Computed values

PBEsol predicts that the (001) face of BiPtSb (P2₁3) (13.2 Å thick film) has an E_vac − EF of 4.4 eV.